Formula	Symmetry	Method	Mean atomic volume [A^3/atom]
ordered Ca0.5Sr0.5F2	R-3m	PET-OMAD-S (machine-learned potential)	14.6
InAl2N3	Cm	DFT-LDA	11.7